Simulation summary

1T-titanium diselenide (#164) was studied in optB86b-vdW, where its formation energy equals -1.15 eV per atom.
Bi7MnGa16S32 (I4) was studied in r2SCAN, where its formation energy equals -0.72 eV per atom.
Within r2SCAN, rhombohedral ordered Cd₀.₂Zn₀.₈S (#160) is found to have a formation energy of -0.93 eV per atom.
Heusler Pd₂HfAl (#225) was studied in r2SCAN, where its formation energy equals -0.83 eV per atom.
Within r2SCAN+rVV10, Pd4Ag7Au (P-1) is found to have a formation energy of -0.08 eV per atom.
Within HSE06, orthorhombic Sb₂SiO₅ (#36) is found to have a formation energy of -1.82 eV per atom.
Cs3(SeH)Se (P21/c) was studied in r2SCAN+rVV10, where its formation energy equals -1.06 eV per atom.
Within r2SCAN, Pt2Cu (Pnma) is found to have a formation energy of -0.13 eV per atom.
Within r2SCAN, Ruddlesden-Popper Sr₃Fe₂O₆ (#139) is found to have a formation energy of -2.52 eV per atom. When it is measured, the formation enthalpy is -684.6 kcal/mol, or -2.699 eV/atom (298 K).
Within r2SCAN+rVV10, monoclinic BaSb₂ (#11) is found to have a formation energy of -0.90 eV per atom.
Within r2SCAN, hexagonal Nb₂Fe₃Co (#194) is found to have a formation energy of -0.04 eV per atom.
cubic cesium hexafluoromanganate(IV) (Cs₂MnF₆) (#225) was studied in r2SCAN+U, where its formation energy equals -2.95 eV per atom.